At the PBE level, CsAcBr4 in P4/nbm shows a crystallographic density Dx of 4.74 g/cm^3, a formation energy with respect to competing phases of 82 meV per atom and an E_coh of 3.60 eV atom⁻¹.

According to r²SCAN, GdIn₃ in Pm-3m has a largest local moment of 7.22 Bohr magnetons, a saturation magnetization of 0.00 T and an unsigned degree of spin polarisation at EF of 0.0 %.

At the r2SCAN+rVV10 level, La₂Pd₂Pb in P4/mbm shows a formation enthalpy of -0.9 eV atom⁻¹.

At the r2SCAN+rVV10 level, Na₂MgNi₆O₁₄ in C2 shows a computed band gap of 1.4 eV.